SnAlBaH (P3m1) / GGA-PBEsol / calculated Eg 0.70 eV
AuPd2Ba (R-3m) / LDA (VWN) / DOS near EF (about ±0.2 eV) 0.385 states/eV per atom / mean carrier speed at the Fermi energy 7.459 10⁵ m/s
Ru6TaTi5 (Immm), (0 0 1) surface, film thickness 6.5 Å / HISS (remark: doubtful) / DOS near EF (about ±0.2 eV) 0.508 states/eV per atom
ordered In0.5GaAl0.5O3 (R-3), (11-20) surface, film thickness 5.2 Å / TM / ionization potential 7.05 eV
AlGaS3 (Cmc2_1), freestanding sheet, N = 2 layers / TASK (remark: doubtful) / CBM effective mass 0.32 m₀
NiAg2Ba2O2Se2 (I4/mmm), Sb dopant on a Se site, sublattice concentration 1/8 / r2SCAN meta-GGA / cell length a 4.193 Å / c lattice constant 20.59 Å / average bond length at the dopant site (4 nearest neighbors) 2.769 Å / volume change per atom 1.447 %
Ti2Ta2CoRu3Al8 (Fmm2) / PET-OMat-S (machine-learned potential) / formation energy from the elements -0.36 eV per atom
Ti4CrAlC2 (P-6m2), Mg substituting for Ti (site 1 of 2), 25% Mg / TM / DOS near EF (about ±0.4 eV) 0.626 states/eV per atom / spin polarization around the Fermi energy 0.03 % / net spin magnetic moment per cell 2.728 μB / largest on-site spin moment 3.096 μB
Al7As5Sb2 (R3m), neutral As-site vacancy (site 3 of 5), 42-atom simulation cell, with respect to the elemental phases / HSE06 hybrid DFT (remark: doubtful: it includes the strain energy of another functional's geometry) / defect formation energy 4.71 eV
zinc telluride (P6_422), Ta dopant on a Zn site, sublattice concentration 1/12 / r2SCAN+rVV10 / calculated energy gap between occupied and unoccupied states 0.187 eV
PdTa (P4/nmm), Sb dopant on a Ta site, sublattice concentration 1/16 / GGA-PBEsol / substitution energy E_sub 0.14 eV
Ag3O (P-31m), neutral O-site vacancy, 24-atom supercell, O-rich conditions / MACE-MPA-0 (machine-learned potential) / defect formation energy 0.60 eV